{"compound": "clean Ni(111) single-crystal surface", "system": "ordered monolayer of the amine C12H27N (R-NH2 → RNH2*, R = dodecyl), packing density 5.5 molecules/nm², 2 per supercell", "method": "r²SCAN+rVV10 on rev-vdW-DF2 geometries", "remark": "this kind of calculation missed its lab check; such changes were mostly too negative", "work function change upon coating [eV]": -3.29}
{"compound": "clean Ag(111) single-crystal surface", "system": "ordered monolayer of the sulfonic acid C12H26O3S (R-SO3H → RSO3* + ½ H2, R = dodecyl), packing density 3.97 molecules/nm², 2 per supercell", "method": "rev-vdW-DF2", "remark": "this kind of calculation missed its lab check; such changes were mostly too negative", "work function change upon coating [eV]": -1.02}
{"compound": "Si(111), with one OH on each top Si atom", "system": "ordered monolayer of the aminosilane C16H37NSi (O-H* + R-SiMe2(NMe2) → O-SiMe2R* + HNMe2, R = dodecyl), packing density 3.13 molecules/nm², 2 per supercell", "method": "r²SCAN+rVV10 on rev-vdW-DF2 geometries", "remark": "this kind of calculation missed its lab check; such changes were mostly too negative; includes a rearrangement of the surface", "WF shift vs. uncoated substrate (flat-band vacuum-level step) [eV]": -0.30}
{"compound": "bare AlN(10-10)", "system": "ordered monolayer of the thiol C12H23F3S (R-SH → RS* + H*, R = 12,12,12-trifluorododecyl, H* on a surface anion), 4.32 molecules per nm², 2 per cell", "method": "BEEF-vdW on rev-vdW-DF2 geometries", "remark": "this kind of calculation missed its lab check; such changes were mostly too negative", "WF shift vs. uncoated substrate (flat-band vacuum-level step) [eV]": 1.53}